- C30H36B2O4 (space group P-1): HSE06 computed band gap 3.9 eV